With r2SCAN meta-GGA, we obtain for a defect pair of the H interstitial and a Ga vacancy defect (H_i–Vac_Ga) in wurtzite GaN [P63mc, hexagonal] (charge -2, Cs symmetry, local vibrational mode: the 3rd highest of 4, a bend or wag of H across its bond to N) an isotope shift of the harmonic wavenumber (¹⁵N in place of ¹⁴N at an N 1.03 Å from the defect's H) of -2.9 cm-1.